Simulation summary

Ni(O2)F in C2221, at 300 K
functional: r2SCAN+U
frequency below which heat is carried (50%): 73 cm-1
frequency below which heat is carried (90%): 245 cm-1

ordered Ba₀.₇₅Ca₀.₂₅Se in Cmmm, no. 65, T = 600 K
functional: r2SCAN+rVV10
frequency below which heat is carried (50%): 37 cm-1
frequency below which heat is carried (90%): 80 cm-1

Na₄CoTeO₆ in P2/c, no. 13, T = 600 K
functional: r2SCAN+U
frequency below which heat is carried (50%): 60 cm-1
frequency below which heat is carried (90%): 225 cm-1

SrCuScSe₂S in Cmcm, no. 63, T = 600 K
functional: DFT-r2SCAN
frequency below which heat is carried (50%): 54 cm-1
frequency below which heat is carried (90%): 155 cm-1

reedmergnerite (NaSi₃BO₈), T = 300 K
functional: DFT-r2SCAN
frequency below which heat is carried (50%): 67 cm-1
frequency below which heat is carried (90%): 381 cm-1

Ti₂ZnN MAX phase, T = 300 K
functional: DFT-r2SCAN
frequency below which heat is carried (50%): 88 cm-1
frequency below which heat is carried (90%): 232 cm-1

YPS in Pnma, no. 62, T = 600 K
functional: DFT-r2SCAN
frequency below which heat is carried (50%): 83 cm-1
frequency below which heat is carried (90%): 182 cm-1

BaYTe₂F in P4/mmm, no. 123, T = 300 K
functional: r2SCAN+rVV10
frequency below which heat is carried (50%): 101 cm-1
frequency below which heat is carried (90%): 169 cm-1